Computed values

According to r2SCAN+U, NiSnF4 in C2/c has a m*_e (∥ layers) of 1.1 m_e, an electron DOS effective mass of 1.8 m_e, an effective density of states in the conduction band at room temperature of 6.1e+19 cm^-3, an energy of the next same-spin conduction band above the lowest conduction band of 0.08 eV, an effective mass (holes) of 5.2 m_e and an in-plane effective mass of holes of 6.0 m_e. According to DFT-HSE06, SrRhIrGe2 in I-4m2 has a theoretical energy band gap of 0.00 eV. At the DFT-r2SCAN level, Ti3Mn2Si3 in Cmcm shows a bare plasma frequency ω_pl of 1.80 eV, an RMS Fermi velocity of 1.57 ×10⁵ m/s, a λ × ρ_0 of 26.9 ×10⁻¹⁶ Ω m², a ħω_p,min of 1.51 eV, an ω_p,max of 2.24 eV and an electrical resistivity times electron mean free path (ρ·λ) for transport along the best axis of 18.2 ×10⁻¹⁶ Ω m². According to DFT-r2SCAN, La3Ag8Al3 in C2/m has a volume of 21.5 Å3/atom. At the DFT-r2SCAN level, Ca2ZnMoO6 in P21/c shows an electron effective mass m* of 2.90 m_e. According to DFT-r2SCAN, V2MnGa in Immm has a CIE 1976 lightness of 79, a CIELAB a* of -1, a color parameter b* of -2 and a C* (CIELAB color) of 2. According to DFT-r2SCAN, Y8PtIn3 in P63mc has a mean Bader charge on yttrium atoms of 1.36 e, a mean Bader charge on platinum atoms of -3.46 e and a mean Bader charge on indium atoms of -2.48 e. At the r2SCAN+rVV10 level, C16H22Fe3N2O20P4 in P-1 shows a theoretical energy band gap of 0.00 eV. According to r2SCAN+rVV10, MnGaSe3 in C2/m has an occupied Se 4p band center relative to the valence band maximum of -2.82 eV. According to r2SCAN+rVV10, Ra4Cu2O4IBr in P2/m has a principal EFG component V_zz at the I site of 4.55 ×10²¹ V/m², a η_Q(I) of 0.17, an I quadrupolar coupling magnitude of 75.8 MHz, a max. NQR freq. (I) of 22.6 MHz, a principal EFG component V_zz at the Br site of 3.86 ×10²¹ V/m² and a η_Q(Br) of 0.18. At the r2SCAN+rVV10 level, C5H2AgN5 in Pna21 shows a mean Bader charge on silver atoms of 0.65 e, a mean Bader charge on carbon atoms of 0.94 e, a mean Bader charge on nitrogen atoms of -1.26 e and a mean Bader charge on hydrogen atoms of 0.47 e. According to r2SCAN+rVV10, Cs3MgSn2Cl9 in P-3m1 has a mean Bader charge on cesium atoms of 0.89 e, a mean Bader charge on magnesium atoms of 1.74 e, a mean Bader charge on tin atoms of 1.36 e and a mean Bader charge on chlorine atoms of -0.79 e.